First-principles data

## AuMgP (space group P3m1), neutral Mg-on-Au antisite defect (3-fold site), 24-atom supercell
LDA results
near-Fermi-level density of states (DOS, window half-width ≈ 0.4 eV): 0.185 states/eV per atom

## (100) BiRhCa surface (space group Pnma), 14.6 Å slab
HSEsol results
remark: doubtful: this k-mesh is coarse for a metal
electron work function: 4.16 eV

## GaInPAs (space group P222_1)
HSE06 results
polycrystalline shear modulus in the Voigt-Reuss-Hill approximation: 40.85 GPa
modulus of elasticity (Hill average): 101.0 GPa
Hill-averaged Poisson ratio: 0.237
empirically predicted hardness H_V: 6.169 GPa
polycrystalline longitudinal elastic wave velocity v_l: 4.860 km s⁻¹
S-wave velocity of the polycrystalline material: 2.854 km s⁻¹

## SnTi3O8 (space group P2), substitutional Cl impurity at the O site (site 2 of 4), sublattice concentration 1/32
SevenNet-0 (machine-learned potential) results
substitutional energy: 2.62 eV